Calculated properties

According to DFT (PBEsol), BaMgSn [P4/nmm, No. 129] has a formation energy of -0.62 eV/atom.
According to r2SCAN meta-GGA, Mn2GeO6 [Pbcn, No. 60] has a density of 5.66 g/cm³, an energy above competing phases of 28 meV/atom and a cohesive energy of 4.96 eV/atom.
At the DFT (PBEsol) level, full-Heusler Pd2HfSn shows a density of 12.22 g/cm³ and a states at Fermi level of 0.40 per eV per atom.
At the r2SCAN meta-GGA level, Tm4RuPt11 [P4/m, No. 83] shows a density of 18.24 g/cm³, an energy above competing phases of 45 meV/atom and a states at Fermi level of 0.67 per eV per atom.
According to r2SCAN meta-GGA, TiRuOsAl [F-43m, No. 216] has a density of 10.87 g/cm³, a cohesive energy of 6.42 eV/atom and a states at Fermi level of 0.786 per eV per atom.
According to r2SCAN meta-GGA, Ti6Ru6OsAl [R-3] has a bulk modulus of 234 GPa.
At the r2SCAN meta-GGA level, the (0001) surface of Pt2B [P63/mmc] (slab: large) shows an adsorption energy of H by r2SCAN of -0.58 eV, an adsorption energy of CH3 by r2SCAN of 0.22 eV and an adsorption energy of H less that of CH3 by r2SCAN of -0.79 eV.
At the r2SCAN meta-GGA level, a NiAs-type magnesium sulphide(10-11) slab shows a surface energy of 0.83 J/m2.